crystal	system	functional	remark	result
H-Si(100) surface (2×1, 1 H on each dimer atom)	etch step H2O2(g) → H2O (near the surface, with no covalent bond to it) + O (on the site's neighbour Si and the site's own Si), with the surface's Si-Si (the named bond) parted (the first reaction of H2O2 near the Si-Si back bond of (*Si)2(*SiH)Si(OH)), periodic slab with a lateral area of 1.18 nm²	HSE06-D3(BJ)//r²SCAN+rVV10	r2SCAN+rVV10 missed its lab check on barriers; a lower path may exist; another bond may react more easily	forward barrier from the adsorbed state 1.21 eV; ΔE‡ measured from the separated reactants 0.75 eV; reverse barrier 5.96 eV
amorphous Al2O3 with 7.2 OH per nm²	C atom (in a molecule with no bond to the surface; bonded to H, 2 C and Ru; one of 10 alike) of intact adsorbed RuCp2, coverage 0.90 per nm²	PBEsol ΔSCF on r²SCAN+rVV10 geometries	not checked against measurements; one small patch, and a learned potential made the glass; the surface is metastable, as it has a lower form	core-level C 1s binding-energy shift (relative to C bonded to H, 2 C and Ru in gaseous RuCp2) -0.74 eV
h-boron nitride	Mg–vacancy defect pair (Mg_B–v_N), at the experimental lattice parameters, charge state 0	r²SCAN	such values missed their lab check, which had only other elements	initial-state chemical shift of the B 1s binding energy with respect to the defect-free host, averaged over 2 atoms located 1.9 Å from the center of the defect 0.91 eV; initial-state chemical shift of the B 1s binding energy with respect to the defect-free host, averaged over 2 atoms located 2.7 Å from the center of the defect -0.81 eV; defect-induced change in the 1s binding energy of one boron atom 3.0 Å from the center of the defect (initial-state model, relative to the perfect crystal) 0.56 eV; initial-state chemical shift of the B 1s binding energy with respect to the defect-free host, averaged over 2 atoms located 3.3 Å from the center of the defect -0.96 eV; initial-state chemical shift of the B 1s binding energy with respect to the defect-free host, averaged over 2 atoms located 3.5 Å from the center of the defect 0.48 eV
glassy Al₂SiO₅	reaction Si-O + H2 → Si-H + H-O of one molecule with one Si-O bond, minimum over the sampled bonds of this type	r²SCAN+rVV10	barely checked against measurements; a learned potential made the glass; probably about 0.2 eV too low, to judge by coupled cluster on molecules; the search is unsure in glasses with a metal; the attacked bond doesn't fully break	energy of the transition state with respect to the separated reactants (free molecule and glass) 1.42 eV